At the GLLB-SC level, scandium gallium aluminum nitride (ScGaAlN3) [P3m1] shows a hole effective mass (harmonic mean over directions) of 0.780 m_0.

At the r²SCAN level, lead zirconium titanium oxide (Pb3ZrTi2O9) [Pm] (remark: doubtful) shows a hole effective mass (harmonic mean over directions) of 0.562 m_0.

According to GGA-PBEsol, hafnium zirconium selenide (HfZr3Se8) [P-4m2] has a hole effective mass (harmonic mean over directions) of 0.252 m_0.

According to r²SCAN, a two-dimensional (2D) nanosheet of GaInSSe (in-plane strain: +0.5%, biaxial) has a hole effective mass (harmonic mean over directions) of 0.316 m_0, a strain-induced change in total energy of 0.364 meV per atom and a mean in-plane 2D stress (positive = tensile) of 0.440 N/m.

At the GGA-PBEsol level, potassium yttrium titanium oxide (KYTi2O6) [P4/mmm] shows a hole effective mass (harmonic mean over directions) of 1.371 m_0.

At the GGA-PBE level, Ga2In3P4As [R3m] shows a hole effective mass (harmonic mean over directions) of 0.085 m_0.

At the mBJ level, cubic ZrBaO3 [Pm-3m] (uniaxially strained by +0.75% along [001]) (remark: doubtful) shows a hole effective mass (harmonic mean over directions) of 1.520 m_0.

At the r2SCAN+rVV10 level, Pb3SO6 [Cmcm] (remark: doubtful) shows a hole effective mass (harmonic mean over directions) of 4.241 m_0.

According to GGA-PBEsol, lanthanum scandium niobium oxide (LaScNb2O8) [I-4] (uniaxially strained by -1.5% along [001]) has a hole effective mass (harmonic mean over directions) of 1.692 m_0, a strain-induced change in total energy of 1.408 meV per atom and an applied uniaxial stress (σ > 0 for tension) of -2.323 GPa.

According to revPBE, Li2CuW2O8 [P-1] (+1.5% uniaxial strain along [100]) (remark: doubtful) has a hole effective mass (harmonic mean over directions) of 1.620 m_0.

At the GGA-PBEsol level, Al4InAs3Sb2 [R3m] (constrained to the GaAl4As3Sb2 lattice) shows a hole effective mass (harmonic mean over directions) of 0.219 m_0.

According to GGA-PBEsol, α-PbO2-type SnO2 [Pbcn] (remark: doubtful) has a hole effective mass (harmonic mean over directions) of 2.212 m_0.

At the GGA-PBEsol level, Pb2SSe [P-4m2] (remark: doubtful: the gap is so narrow that the bands may be inverted) shows a hole effective mass (harmonic mean over directions) of 0.555 m_0.

According to PBE+D3(BJ), Ga2SeS [P63mc] ((0001) in-plane biaxial strain of +0.75%) has a hole effective mass (harmonic mean over directions) of 0.305 m_0, a strain-induced change in total energy of 0.784 meV per atom and an average in-plane stress (tensile positive) of 0.871 GPa.

At the GGA-PBE level, monoclinic HfO2 [P21/c] (+1% biaxial strain in the (001) plane) shows a hole effective mass (harmonic mean over directions) of 2.323 m_0, a strain-induced change in total energy of 2.766 meV per atom and an average in-plane stress (tensile positive) of 3.879 GPa.

According to GLLB-SC, Ga3PAs2 [Cm] (uniaxially strained by -1.2% along [001]) has a hole effective mass (harmonic mean over directions) of 0.166 m_0.